Computed values

1. reaction ScCp2Cl* → Sc(cyclo[CCHCHCHCH])CpCl* + H* on Al/Sc-terminated Al3Sc(111) precovered with 10.3 H per nm², A = 2.03 nm²: harmonic transition-state theory on RPBE//rev-vdW-DF2 (remark: may be too fast, as any rise to the separated fragments isn't counted; the reactant is unbound in this method, so this means little) log10 of the forward rate constant in s⁻¹ (200 °C) -2.7, log10 of the forward rate constant in s⁻¹ (300 °C) -0.1, log10 of the forward rate constant in s⁻¹ (400 °C) 1.8
2. the reaction AlH(CH3)2* → Al(CH3)2* + H* on Al/Ni-terminated NiAl(110) precovered with 2.4 dmap per nm², 1.64 nm² cell, dmap: 1-dimethylamino-2-propoxide: optB88-vdW//rev-vdW-DF2 (remark: this method puts whole depositions too far uphill; the layer rearranges into a higher form than its reference, and a lower one may exist; an adsorbed state may be short-lived; the layer rearranges into a lower form than its reference; the layer has a lower arrangement that the search missed) reaction energy (each species adsorbed separately) -0.01 eV